First-principles data

When Hg2Cd2ZnTe5 (I-4m2) is calculated with HSE06+D3, the E_form is -0.36 eV atom⁻¹.